DFT results

We ran r²SCAN+SOC on Zr2MoWGe4Si4 in Pmm2, No. 25 (1 + 1 superlattice) and found that its electronic density of states near the Fermi level (within about 0.4 eV) is 0.349 states/eV per atom.
We ran PET-OMat-S (machine-learned potential) on the lead hafnium titanium nitride Pb2HfTiN4 in Cm, No. 8 (1 + 1 superlattice) and found that its Debye characteristic temperature from elastic data is 258.7 K.
We ran PBEsol on Ni3Sn2BiSb in Cm (1 + 1 superlattice) and found that its average distance from Bi to its 5 nearest neighbors is 2.719 Å and its average distance from Sb to its 5 nearest neighbors is 2.648 Å.
We ran r2SCAN on the lead hafnium zirconium oxide Pb2HfZrO6 in P4mm, No. 99 (1 + 1 superlattice) and found that its harmonic average of the effective mass of holes over crystal directions is 0.597 mₑ.
We ran SevenNet-l3i5 (machine-learned potential) on La2MnCoSiGe in Pm, No. 6 (2 + 2 superlattice) and found that its compression modulus is 54 GPa.
When Sn4TeSSe2 in P4/mmm, No. 123 (1 + 1 superlattice) is calculated with PBE (remark: doubtful: differences from other cells or methods may come from unequal k-meshes, smearings or other settings), the density is 5.824 g cm⁻³, the average nearest-neighbor distance ⟨dNN⟩ is 2.964 Å, the a-axis lattice constant is 4.308 Å, the average distance from S to its 6 nearest neighbors is 2.987 Å and the average distance from Te to its 6 nearest neighbors is 3.103 Å.
When a sheet of AsSbSe2Te (two layers, parallel, Se over Se) is calculated with PBE+D3(BJ), the interlayer binding energy of the bilayer is 0.241 J/m².
When paraelectric antimony sulfoiodide in Pnma, No. 62 is calculated with vdW-DF-cx, the E_f is -0.75 eV/atom. In experiments on SbSI (phase not stated), the formation enthalpy is -25.4 kcal/mol (vapour pressure measurement).